Crystal, Space group, System, Method, Remark, Result
AlMe3 adsorbed on β-Si3N4(0001) with 6.0 NH2 and 6.0 NH per nm², -, molecularly adsorbed at 0.67 per nm², rev-vdW-DF2//r2SCAN+rVV10, not checked against measurements, adsorption energy (against half a free Al2Me6 molecule) -0.85 eV
pyridine adsorbed on bare β-Ga2O3(010), -, molecularly adsorbed at 0.73 per nm², ωB97M-V//r2SCAN+rVV10, "the surface is metastable, as it has a lower form", adsorption energy (negative if bound) -2.17 eV
Mo3Si, Pm-3n, Ti(Si) center, PBEsol, not checked against measurements, "formation energy relative to that of Ti's most stable site (extreme Mo-rich limit, where a native defect costs no energy) 0.00 eV; formation energy relative to that of Ti's most stable site (extreme Si-rich limit, where a native defect costs no energy) 3.49 eV; formation energy relative to that of Ti's most stable site (chemical potentials midway between their two extremes) 1.63 eV"
isolated neutral Co–Pd atom pair, -, "most stable electronic state found, E = 0 for the dissociated atoms", scalar-relativistic MP2, not checked against measurements, interaction energy (0.7 Å apart) 559.9 eV; interaction energy (0.8 Å apart) 321.7 eV; interaction energy (0.9 Å apart) 192.6 eV; interaction energy (1 Å apart) 117.7 eV; interaction energy (1.1 Å apart) 72.13 eV; interaction energy (1.2 Å apart) 44.15 eV
a-In-Zn-O (cation ratio In:Zn = 1:3), -, "O atom (bonded to 2 In and 2 Zn; 3.88 Å from the defect) at interstitial H (charge -1; as a hydroxyl; nearest metals Zn at 2.2 Å, Zn at 2.3 Å, In at 2.5 Å, In at 2.6 Å and In at 2.6 Å)", r2SCAN, "not checked against measurements; a learned potential made the glass; it may ionize in a larger cell; metals trap two of the electrons, and in HSE06 such forms are almost never as stable as charge +1; includes a lasting rearrangement of the glass; without the cell's charged background, about 0.2 eV higher per unit of positive charge; with the core hole its sign may differ", initial-state O 1s binding-energy shift (relative to its element's mean in the defect-free film) 0.09 eV; initial-state O 1s binding-energy shift (relative to the same atom without the defect) -0.09 eV
hydrogen interstitial defect in amorphous In-Ga-Zn oxide of metal composition In:Ga:Zn = 2:1:1, -, average over sites, HSE06, a learned potential made the glass; not checked against measurements, "lowest single-hop barrier (charge +1, the proton moves to another O) 0.73 eV"
"TiN (100), bare", -, "WF6 adsorbed on a full inhibitor layer of acetic acid (bound by AcOH → C2H3O2* + ½ H2; 5.6 per nm²), A = 1.78 nm², P = 10 Pa", transition-state theory on optB88-vdW//r2SCAN+rVV10, "not checked against measurements; its electronic state is in doubt; the adsorbed precursor is ionized, so this holds only at about one per cell; with estimated vibrations", "log10 of the equilibrium fractional coverage by the intact molecule, ignoring reactions (400 °C) -4.9"
the gas-phase dissociation SiMe(OMe)2⁻ → SiMe(OMe) + OCH3⁻, -, -, ωB97M-V//ωB97X-D3(BJ), not checked against measurements, dissociation energy at 0 K 2.91 eV
Mo at the Σ3 (112)[1-10] symmetric tilt grain boundary in fcc Rh, -, one solute atom per 0.71 nm², r2SCAN, only its sign was checked against measurements, Rice-Wang change in the work of separation per solute atom (negative if embrittling) (solute at its most stable site on either fracture surface) -0.26 eV; change in the work of separation per area (solute at its most stable site on either fracture surface) -0.06 J/m²
amorphous InGaZnO4, -, "Zn atom (bonded to 5 O; 3.42 Å from the defect) at interstitial H (charge -1; as H on metal; nearest metals In at 1.9 Å, In at 2.0 Å, Zn at 3.3 Å, Zn at 3.3 Å and Ga at 3.3 Å)", LAK on r2SCAN geometries, such values missed their lab check; a learned potential made the glass; usually not the lowest form at this charge, quadrupole coupling C_Q of ⁶⁷Zn 20.7 MHz
polar orthorhombic (Pca21) Hf0.5Zr0.5O2 with La on 6.25% of the cation sites and Ta on 6.25% of the cation sites, -, "fully relaxed, one Hf14Zr14La2Ta2O64 SQS, uniform switching through the tetragonal P4_2/nmc structure", r2SCAN, the same calculation in r2SCAN+rVV10 missed its lab check; real films switch at far lower fields, intrinsic coercive field from the path's steepest slope (forward) 9.0 MV/cm; intrinsic coercive field from the path's steepest slope (backward) 11.5 MV/cm
hydroxylated α-Al2O3(0001) (15.3 bridging OH/nm²), -, "surface O atom (bonded to 2 Al, and to Ti of the adsorbate; accepting an H bond from O; level with the adsorbate-free surface's top heavy atom) beside the adsorbed product of the step O-H* + TiCl4 → O-TiCl3* + HCl, coverage = 0.73/nm2", r2SCAN+rVV10, the product may have lower forms, shortest bond length O-Al 1.86 Å; longest bond length O-Al 1.99 Å; bond length O-Ti (to the adsorbate) 1.82 Å; hydrogen-bond length from H to its acceptor (accepted from O) 2.27 Å
O at the Σ13 (320)[001] symmetric tilt grain boundary in fcc Cu, -, "interstitial, 4.34 solute atoms per nm²", PBEsol + Landauer transport, the same calculation in r2SCAN missed its lab check on pure metals' clean boundaries; the solute changed the boundary's structure; may not be converged, specific resistance added to the clean boundary's 0.598 fΩ m²; specific resistance 0.714 fΩ m²; mean electron reflection probability 45.4 %; Landauer conductance per area 0.6369 ×10¹⁵ S/m²
gas-phase reaction RuCpEt(CO)2 → RuEt(CO)2 + Cp, -, -, ωB97M-V//PBE0-D3(BJ), "not checked against measurements; unsure, as CCSD(T) disagrees", bond dissociation enthalpy at 298 K 369.5 kJ/mol; Gibbs energy of reaction at 298 K and 1 bar 307 kJ/mol; Gibbs energy of reaction at 500 K and 1 bar 264 kJ/mol; Gibbs energy of reaction at 700 K and 1 bar 222 kJ/mol
the aqueous cleavage of the Si-N bond of SiF3-N(SiH3)2 (a cluster model of silicon nitride) by water (helped by NH3), -, "3 further explicit waters, etchant at 1 mol/L, associative path", LC-ωPBE-D3(BJ)/SMD//B3LYP-D4, this method missed its lab check; ωB97M-V's Si-N barriers are far below those from measured etch rates, "Gibbs energy barrier at 25 °C (largest rise from the reactants or any minimum reached first) 54.3 kJ/mol; log10 of the Eyring rate per bond in s⁻¹ (25 °C, 1 mol/L of etchant) 3.3"
antipolar orthorhombic (Pbca) Hf0.5Zr0.5O2 with Be on 6.25% of the cation sites and compensating vacancies on 3.12% of the O sites, -, "stress-free, one quasi-random Hf15Zr15Be2O62 cell", LDA, not checked against measurements, energy relative to the polar Pca21 phase 5.7 meV per formula unit
quartz (SiO2), P3_221, "O(i)–O(i) pair, charge 0, spin 1, about C1 symmetry, nucleus: O with 1 O at 1.20 Å, part of the defect, 1.2 Å from the atom with the most spin", HSE06, -, net p spin on the atom (in its PAW sphere) 0.768 electrons
"oxygen vacancy with incorporated hydrogen near the interface of amorphous SiO2 on amorphous InGaZnO4, model 2", -, "a-InGaZnO4 side of interface 2, d = 6.4 Å", HISS, one site in one model; one charge is only metastable; the glass itself may hold the carrier; the passivant doesn't stay bonded at the defect; includes a wider rearrangement of the stack; the same calculation in HSE06 missed its lab check, transition level above valence band of amorphous InGaZnO4 (+3/+1) 3.73 eV
the transition state in the aqueous cleavage of the Si-Si bond of Si(SiH3)2(OH)-SiH3 (a cluster model of silicon) by water, -, "no further explicit waters, etchant at 1 mol/L, direct path with no adduct; at this point: Si-O forms, Si-Si breaks and H transfer", ωB97M-V/SMD//B3LYP-D4, -, Si-Si Wiberg bond order (bond to the leaving group) 0.26; intrinsic atomic orbital charge on the central Si 0.91 e; intrinsic atomic orbital charge on the leaving Si -0.18 e; Si-O Wiberg bond order (forming bond) 0.47
"free-standing SnO2 in the rutile structure (P42/mnm, (100) slab, thickness = 8 cation layers)", -, clean surface, r2SCAN+rVV10, not checked against measurements, surface stress along the cell's 3.20 Å edge (positive if tensile) 4.78 N/m; surface stress perpendicular to the cell's 3.20 Å edge (positive if tensile) -0.24 N/m; magnitude of the shear surface stress along the cell's 3.20 Å edge 0.00 N/m
reaction Ru(C2H5)Cp(CO)2* → Ru(C2H5)Cp(CO)* + CO* on Ru(0001) precovered with 3.8 NH per nm², -, supercell area of 1.59 nm², RPBE//rev-vdW-DF2, -, "energy of the transition state relative to the gas-phase reactant 0.61 eV; energy of the transition state less that on the clean surface, both relative to the gas 0.90 eV"
gas-phase dissociation AlH2(OiPr) → AlH(OiPr) + H, -, -, r2SCAN-D4//ωB97X-D3(BJ), not checked against measurements, bond dissociation energy at 0 K 3.40 eV
gaseous Hf(OMe)4, -, name: tetramethoxohafnium, r2SCAN-D4//ωB97X-D3(BJ), not checked against measurements; the ion is at best metastable, adiabatic electron affinity -0.61 eV; anion vertical detachment energy 1.17 eV
amorphous In-Zn oxide (In:Zn = 1:2), -, "O atom (neighbours Zn at 1.97 Å (which has 4 O), Zn at 2.02 Å (4 O), In at 2.17 Å (4 O), In at 2.34 Å (6 O); 2.89 Å from the defect) at an O vacancy (charge +1; the missing O was bonded to 2 In and 2 Zn; nearest metals In at 2.0 Å, Zn at 2.3 Å, Zn at 2.5 Å, In at 2.7 Å and Zn at 3.2 Å)", LAK on r2SCAN geometries, a learned potential made the glass; it may ionize in a larger cell; this form is never the stable one in HSE06, net s spin on the atom (in its PAW sphere) 0.007 electrons; net p spin on the atom (in its PAW sphere) 0.062 electrons
zinc-blende Ge0.5Si0.5, F-43m, "Pt(Si) center, ordered model, charge q = 0, n_def = 1×10²⁰ cm⁻³", PBEsol (partly with r2SCAN force constants) + T-matrix and Boltzmann transport, "the same calculation in r2SCAN missed its lab check; may not be converged in the phonon mesh; rough, as its electronic state depends on the k-points; the real, disordered material conducts heat much less well; rough, as an atom is too loosely held to be harmonic; the force constants are rough", reduction of the lattice thermal conductivity at 300 K 84 %; added thermal resistivity at 300 K 49 m K/kW
gas-phase reaction Se(NEt2)2 + H2O → Se(NEt2)(OH) + HNEt2, -, -, transition-state theory on ωB97M(2)//PBE0-D3(BJ), not checked against measurements; the barrier from the reactants' complex may be much higher, log10 of the rate per molecule in s⁻¹ under 100 Pa of the co-reactant (200 °C) -11.8; log10 of the rate per molecule in s⁻¹ under 100 Pa of the co-reactant (300 °C) -9.4; log10 of the rate per molecule in s⁻¹ under 100 Pa of the co-reactant (400 °C) -7.6
amorphous 10:1:1 indium-gallium-zinc oxide, -, "In atom (bonded to 5 O; 3.59 Å from the defect) at an O vacancy (charge 0; the missing O was bonded to 2 In and 1 Ga; nearest metals Ga at 1.8 Å, In at 2.1 Å, In at 2.6 Å, In at 3.1 Å and In at 3.2 Å)", LAK on r2SCAN geometries, "such values missed their lab check, which had only other elements; a learned potential made the glass; it may ionize in a larger cell; the sign means little, as η is near 1", quadrupole coupling C_Q of ¹¹⁵In -132 MHz
gas-phase reaction AlH(CH3)Br → AlH(CH3) + Br, -, -, a collision-limit estimate on ωB97M(2)//PBE0-D3(BJ) with Lindemann falloff, not checked against measurements, "log10 of an upper bound on the rate constant in s⁻¹ (300 °C, in 100 Pa of N2) -23.9"
amorphous HfO2 on amorphous InGa3Zn2O8, -, mean line of the regular O atoms inside the amorphous HfO2 in a stack, HSE06 ΔSCF, one small model of the interface; includes this model's interface dipole, "core-level O 1s binding energy (from the valence band maximum of amorphous InGa3Zn2O8, calibrated to one measured line) 527.16 eV"
SiO2/GaN (polar faces), -, N atom (bonded to 1 H at 1.00 Å and 3 Ga at 1.95 to 1.96 Å; bonded to the added H; 6.2 Å into the GaN from the interface at the N face (000-1) of GaN) at interstitial H (charge +1; 5.2 Å into the GaN from the interface at the N face (000-1) of GaN) in a stack, HSE06 ΔSCF, atoms' shifts narrowly missed their lab check; one small model of the interface, core-level N 1s binding-energy shift (relative to the same atom without the defect) 1.20 eV
diamond cubic Si, -, "Y(i) center, charge 0, spin 3/2, about Td symmetry, nucleus: Si with 4 Si at 2.35 Å, 9.73 Å from the atom with the most spin, mean of 12 alike", DD-PBE0 on HSE06 geometries, the ground state is unsure; probably depends on the cell's size, net spin on the atom (in its Voronoi cell) 0.004 electrons
gas-phase dissociation PtMe(cod) → Pt(cod) + CH3, -, "cod: 1,5-cyclooctadiene", r2SCAN-D4//ωB97X-D3(BJ), not checked against measurements, bond dissociation energy at 0 K 2.74 eV